DFT results

compound & space group & system & method & remark & calculated bandgap [eV] \\
\hline
Co5Ni7B4 & P1 & - & HSE06 & - & 0.00 \\
Ag2HfCl6 & P-31m & free-standing 2D crystal, 4-layer & HISS+SOC & - & 4.78 \\
Na2LiCoH6 & - & thin film exposing the (110) face, t ≈ 7 Å, outermost H atoms replaced with Cl & r2SCAN & doubtful: the cell's symmetry or starting geometry may have kept it from a lower structure & 0.00 \\
Mg3IrCu2 & P-3m1 & (10-10)-oriented surface, 11.4 Å thick & r2SCAN & - & 0.00 \\
Pd7Al3 & C2/m & (110)-oriented surface, 15.4 Å thick & HSE06 & - & 0.00 \\
BaSO4 & Pnma & (001) surface, 7.1 Å film & r2SCAN & - & 6.08 \\
ordered In0.8Al0.2Sb & I-4m2 & (100)-oriented surface, 4.6 Å thick & HSE06 & - & 1.59 \\
PdZn5 & P-62m & (10-10)-oriented surface, 12.2 Å thick & HSE06 & - & 0.00 \\
MgCu2GeSe4 & I-42m & (100)-oriented surface, 5.7 Å thick & r2SCAN & - & 2.00 \\
Mg5Ga2 & C2/c & (001)-oriented surface, 4.5 Å thick & LDA & - & 0.00 \\
Cu2C2N2TeS & Pm & - & r2SCANh & - & 2.51 \\
SrMgGe & Pnma & (001)-oriented surface, 12.7 Å thick & HSE06 & - & 0.24 \\
RhPdNiAl & F-43m & (110)-oriented surface, 8.4 Å thick & PBEsol+DMFT & - & 0.00 \\
Mn3Pt2Ni5 & Pmmm & (110) surface, 4.2 Å film & HSE06 & - & 0.00 \\
MgSnFeF6 & C2 & (100)-oriented surface, 5.3 Å thick & HSE06 & - & 4.03 \\
ordered LaP0.5As0.5 & R-3m & (11-20)-oriented surface, 6.4 Å thick & PBEsol & - & 0.00 \\
Mg2C3 & Pnnm & (100)-oriented surface, 15.8 Å thick & HSE06 & - & 2.17 \\
ScRhAu2 & I4/mmm & (100)-oriented surface, 3.9 Å thick & LDA & - & 0.00 \\
CrMn2Ga & P4/mmm & (110) surface, 4.0 Å film & HSE06 & - & 0.00 \\
Sr2PbZr3F18 & Immm & - & HSE06 & - & 7.37 \\
Ba3Rh & Cmcm & - & HSE06 & - & 0.00 \\
YRe4Si2 & P42/mnm & (001) surface, 8.2 Å film & HSE06 & - & 0.00 \\
YSc3Ni4 & R-3m & (10-10)-oriented surface, 5.1 Å thick & HSE06 & - & 0.00 \\
Ta2MoPd & P4/mmm & - & HSE06 & - & 0.00 \\